Simulation summary

compound & symmetry & system & expt. & theory & remark & result \\
\hline
rutile TiO2 & - & (101) film strained 25% of the way to the lattice of IrO2, space group P21/c & - & DD-PBE0 on r2SCAN+rVV10 geometries & not checked against measurements & calculated E_gap 3.01 eV \\
Mg substitutional at the Sn site of freestanding single-layer 1T-SnSe2 & - & - & - & hybrid DFT (HSE06) & such sites, shapes and spins missed their lab check & overall spin moment when the charge is 0 0.0 Bohr magnetons; d(Mg–Se) to the nearest neighbour at q = 0 2.67 Å; Bader charge of Mg for the defect in charge state 0 1.65 e; overall spin moment when the charge is -1 1 Bohr magnetons; overall spin moment when the charge is -2 0.0 Bohr magnetons; d(Mg–Se) to the nearest neighbour at q = -2 2.76 Å \\
amorphous InGaZnO4 & - & Ga atom (bonded to 4 O; 3.31 Å from the defect) at interstitial H (charge +1; as a hydroxyl; nearest metals In at 2.6 Å, In at 2.6 Å, In at 2.8 Å, Ga at 3.3 Å and In at 3.3 Å) & - & LAK on r2SCAN geometries & such values missed their lab check; a learned potential made the glass & ⁷¹Ga C_Q -11.9 MHz \\
a-MgSiO3 & - & reaction Mg-O + HF → Mg-F + H-O of one molecule with one Mg-O bond, at one 2.02 Å bond picked for a low product, with the attacked Mg bonded to 5 O, and the leaving O to 1 Si and 2 Mg at angles of 91° and 137° to the bond & - & PBE0-D3(BJ) on r2SCAN+rVV10 geometries & the same calculation in r2SCAN+rVV10 missed its lab check on reaction energies; a learned potential made the glass; other bonds change too; the search is unsure in glasses with a metal; counted from a lower form of the glass & net reaction energy E_rxn (reference: molecule in vacuum and empty glass matrix, negative values favorable) -1.61 eV \\
orthorhombic Hf2Al3 & Fdd2, orthorhombic & r2SCAN-relaxed structure, c < a < b & - & LAK + Boltzmann transport with a constant mean free path & the same calculation in r2SCAN missed its lab check & low-field Hall coefficient R0 for H ∥ a at T = 295 K 4.17 ×10⁻¹⁰ m³/C; low-field ordinary Hall constant at 295 K for a field applied along the b direction (positive if hole-like) 2.75 ×10⁻¹⁰ m³/C; weak-field ordinary Hall constant at 295 K for a c-axis field (positive if hole-like) 5.44 ×10⁻¹⁰ m³/C; direction-averaged initial slope dρ_H/dB of the ordinary Hall resistivity at 295 K (negative if electron-like) 4.12 ×10⁻¹⁰ m³/C \\
the reaction SiBr3CH3* → SiBr3* + CH3* on Si-terminated tetragonal WSi2(112) & - & - & - & rev-vdW-DF2 & - & length of the breaking C-Si bond in the transition state 2.33 Å; ν‡ (magnitude of the imaginary frequency, fixed slab) 504 1/cm; net atomic Bader charges summed over the adsorbate in the transition state -0.37 e; ZPE correction to Ea,fwd -0.06 eV \\
Al substituting for Hf at the 180° domain wall on (010) in ferroelectric orthorhombic (Pca2_1) Hf0.5Zr0.5O2 & - & with the tetragonal pattern reversed and the polar layers in register, which is locally Pbca, cations ordered in planes that alternate along c, at +1% biaxial strain across the polar axis, charge -1, defect at (0, 0, 0) of the non-polar parent's cell, one defect per 53 Å² of wall, wall moving with oxygen crossing the cation plane & - & PBEsol on r2SCAN+rVV10 geometries & not checked against measurements; uncorrected for its images' field, which can attract the wall & activation energy of the single wall step that crosses the defect, taken in the easier direction 0.620 eV; migration barrier for the domain-wall step through the defect, harder direction 0.864 eV; maximum cumulative energy rise as the domain wall passes the defect, easier direction 1.040 eV; overall DW propagation barrier across the defect site (harder direction) 1.042 eV \\
gaseous SiH3(NEt2) & - & name: (diethylamino)silane & - & ωB97X-D3(BJ) & - & shortest central atom–ligand distance d(Si–H) 1.487 Å; maximum Si–H distance (central atom to ligand) 1.497 Å; silicon–nitrogen distance 1.717 Å; smallest H–Si–H bond angle 107 degrees; largest hydrogen–silicon–hydrogen bond angle 111 degrees; smallest H–Si–N bond angle 108 degrees \\
clean Ga-adatom GaN(000-1)-(2×2) surface & - & reaction AlCl3(g) → AlCl2* + Cl* (dissociative adsorption; AlCl2 goes to the N rest atom and Cl to the Ga adatom) at an adatom and the nearest rest atom (bare Ga and bare N), periodic surface cell, 1.05 nm² & - & transition-state theory on r2SCAN+rVV10 & this method missed its lab check on barriers & log10 of the rate coefficient in s⁻¹ for crossing the barrier out of the adsorbed state at 700 °C 10.0; log10 of the rate coefficient in s⁻¹ for crossing the barrier out of the adsorbed state at 900 °C 10.6; log10 of the rate coefficient in s⁻¹ for crossing the barrier out of the adsorbed state at 1100 °C 11.0 \\
orthorhombic GeAsSe & Pnna, orthorhombic & boron substitutional on selenium (BSe) & - & r2SCAN+rVV10 with HSE06 band edges & a charge may not be stable & lowest value of q among the stable charge states -3 e \\
amorphous Si3N4 (NH2: 4.3 nm⁻², NH: 4.3 nm⁻²) & - & N atom (bonded to 2 C and Mo; 1.8 Å above the adsorbate-free surface's top heavy atom) of intact adsorbed Mo(NMe2)4, areal coverage of 0.86 per square nanometer & - & HSE06 ΔSCF on r2SCAN+rVV10 geometries & its lab check passed, but had no case like this; one small patch, and a learned potential made the glass; the surface is metastable, as it has a lower form; partly dissociated, with a bond stretched by over 18%; a bond of the surface opens & N 1s core-level binding energy (CLBE, from the surface's pre-adsorption vacuum level, aligned to one measured peak) 402.62 eV; EB(N 1s) − EB(substrate N 1s) 1.54 eV \\
hydroxylated α-Al2O3(0001), with 15.3 bridging OH per nm² & - & N atom (in C9H17N2Zr; bonded to 2 C and Zr; one of 2 alike) of the adsorbed product of the step O-H* + ZrCp(NMe2)3 → O-Zr(C5H5)(NMe2)2* + HNMe2, coverage 0.73 per nm² & - & r2SCAN ΔSCF on r2SCAN+rVV10 geometries & not checked against measurements; the product may have lower forms & XPS chemical shift of N 1s relative to nitrogen bonded to 2 C and Zr in gaseous cyclopentadienyl tris(dimethylamino)zirconium -1.72 eV; initial-state part of the N 1s shift (relative to N bonded to 2 C and Zr in gaseous ZrCp(NMe2)3) -1.10 eV; final-state (screening) part of the N 1s shift (relative to N bonded to 2 C and Zr in gaseous ZrCp(NMe2)3) -0.62 eV \\
baddeleyite-type TiO2 with 5 Hf for Ti in 8 formula units & - & one quasirandom arrangement, vanishing stress tensor, sp. gr. P1 & - & r2SCAN+rVV10 & not checked against measurements; the baddeleyite-type cell's phonons weren't tested & shortest cell length 4.988 Å; intermediate unit-cell dimension 5.067 Å; maximum cell edge length, max(a, b, c) 5.190 Å; formula-unit volume 32.35 Å^3; maximum atomic displacement from ideal positions 0.13 Å \\
*SiI2CH2CHCH2 → *SiICH2CHCH2 + *I on the Ni/Si-terminated NiSi(111) facet & - & - & - & harmonic transition-state theory on r2SCAN+rVV10//rev-vdW-DF2 & the same calculation in rev-vdW-DF2 missed its lab check on barriers; the surface itself rearranges & log10 of the site-normalized backward rate constant in s⁻¹ at unit coverages, 300 °C 6.0 \\
polar o-Hf0.5Zr0.5O2 co-doped on the cation sublattice with La (12.5%) and W (6.25%) & - & fully relaxed, single Hf13Zr13La4W2O64 SQS & - & hybrid DFT (HSE06) & not checked against measurements & calculated E_gap (counting any defect levels) 4.07 eV \\
Si-face 4H-SiC(0001) with 1 ML of H in on-top sites & - & O atom (in H3O4Ru; bonded to H and Ru, and to Si of the surface; O-Ru 2.25 Å, O-surface Si 1.70 Å) of reacted RuO4 (split into ORu (on C and Si) and 3 × OH (with H from the slab, on Si)), areal coverage of 1.02 per square nanometer & - & PBEsol ΔSCF on r2SCAN+rVV10 geometries & not checked against measurements; other products may be lower & O 1s binding energy shift relative to O bonded to Ru in gas-phase RuO4 -1.41 eV \\
monoclinic ZrO2 (P21/c) with uncompensated O vacancies on 1.56% of O sites & - & lattice-matched to the (111) plane of the polar phase at +2% biaxial strain, in its own lowest-energy orientation, Zr32O63 supercell & - & r2SCAN+rVV10 & not checked against measurements & smallest of the three pseudocubic lattice parameters 4.972 Å; middle pseudocubic lattice parameter 5.120 Å; longest edge of the pseudocubic cell 5.343 Å \\
complex of one oxygen vacancy and 2 hydrogen atoms near the a-HfO2/a-In2O3 interface & - & d_int = 0.6 Å (in a-In2O3, from interface #1) & - & TASK & one site in one model; one charge is only metastable; the glass itself may hold the carrier; the passivant doesn't stay bonded at the defect; includes a wider rearrangement of the stack; the same calculation in HSE06 missed its lab check & (+4/+2) charge transition level above the VBM of amorphous In2O3 2.10 eV \\
cubic titanium(III) nitride (TiN) & Fm-3m, cubic & free-standing 2.33 nm thick (100) film, 11 ML thick & - & RPBE on rescaled r2SCAN geometries & - & density of states at the Fermi level 0.412 states/(eV atom) \\
elemental silicon (Si) & - & substitutional platinum dopant (PtSi) & Si (Fd-3m): defect level above the valence band = 0.32 eV (for Pt, deep donor), defect level below the conduction band = 0.85 eV (for Pt, donor, substitutional), defect level above the valence band = 0.42 eV (for Pt, acceptor), defect level below the conduction band = 0.25 eV (for Pt, deep acceptor) & DD-RSH-CAM & not converged with the cell's size; spin-orbit coupling matters here, and is left out; less sure for a partly filled d or f shell & transition level ε(+/0) measured from the VBM 0.35 eV; transition level ε(+/0) measured down from the CBM 0.73 eV; transition level ε(0/-) measured from the VBM 0.91 eV; transition level ε(0/-) measured down from the CBM 0.18 eV \\
amorphous In-Zn-O with In:Zn = 1:1 & - & O atom (bonded to 2 In and 1 Zn; 2.86 Å from the defect) at an O vacancy (charge 0; the missing O was bonded to 2 In and 1 Zn; nearest metals In at 1.7 Å, Zn at 2.0 Å, In at 2.2 Å, In at 3.1 Å and Zn at 3.8 Å) & - & LAK on r2SCAN geometries & such values missed their lab check; a learned potential made the glass & ¹⁷O quadrupole coupling constant (C_Q) 5.35 MHz \\
gaseous SnH2(iPr) & - & name: dihydrido(isopropyl)tin & - & r2SCAN-D4//ωB97X-D3(BJ) & not checked against measurements & ionisation energy (vertical) 7.68 eV; adiabatic IP 7.02 eV; vertical electron affinity 1.11 eV; EA_ad 1.75 eV; E(neutral) − E(anion) at the anion's equilibrium geometry 2.10 eV \\
amorphous In-Ga-Zn oxide (In:Ga:Zn = 4:2:3) & - & In atom (neighbours O at 2.07, 2.08, 2.11, 2.12 and 2.25 Å; nearest metal Zn at 3.04 Å), defect-free, quenched sample 4 & - & DFT (r2SCAN) & not checked against measurements; a learned potential made the glass & initial-state In 1s core-level binding energy shift relative to the In average in the defect-free film -0.04 eV \\
a-Si4O5N2 & - & one Cl2 molecule, energetically preferred site in one glass model, centered 2.89 Å from the nearest atom of the unperturbed network, closest approach Cl–O at 3.02 Å & - & PBE0-D3(BJ) on r2SCAN+rVV10 geometries & not checked against measurements; a learned potential made the glass; for the intact gas, which may also react with the glass & incorporation energy E_inc (free-gas reference, negative means bound) -0.49 eV \\